Computed values

r2SCAN meta-GGA run on orthorhombic AlSr4Zn3(100) surface (Pmm2), outermost layer Sr2Zn2, subsurface Sr2ZnAl and, on the other side, outermost layer Sr2ZnAl, subsurface Sr2Zn2 finished: average surface energy = 0.64 J/m², mean tensile surface stress averaged over in-plane directions = 0.1 N/m
HSE06 hybrid DFT run on trigonal Ba3O9WY2(10-10) surface (P-3m1), outermost layer half a plane of O, subsurface BaY, from the bulk band edges finished: ionisation energy = 6.61 eV
HSE06 hybrid DFT run on monoclinic Ga2O7Si2(100) surface (P2_1/c), outermost layer O, subsurface Ga, O and Si, from the bulk band edges finished: ionisation energy = 9.93 eV
HSE06 hybrid DFT run on HfGeO4 (I41/a), Hf on Ge's site finished: (+2/+3) CTL above the VBM = 0.29 eV, (+2/+3) CTL below the CBM = 5.95 eV
r2SCAN meta-GGA run on triclinic O12Y4Zr3(112) surface (P-1), outermost layer O, subsurface O and 4 O finished: surface energy per unit area = 0.95 J/m²
r2SCAN with HSE06 band edges run on zircon-type AsO4Y (I4_1/amd), O monovacancy, growth conditions giving the lowest defect formation energy (remark: further charges may be stable) finished: charge-state +2 formation energy (E_F at the VB maximum) = -2.98 eV, charge-state +1 formation energy (E_F at the VB maximum) = -1.25 eV, charge-state 0 formation energy (E_F at the VB maximum) = 0.56 eV
HSE06 hybrid DFT run on trigonal MgSSeZn (P3m1), F-on-S substitution finished: (−1/+1) CTL above the VBM = 2.63 eV, (−1/+1) CTL below the CBM = 0.23 eV
r2SCAN meta-GGA run on hexagonal La10O3Si8 (P6/mmm), dilute Al impurity (remark: it replaces Si; with a chemical potential of -1.13 eV for the replaced atom) finished: enthalpy of solution from the pure element = -0.48 eV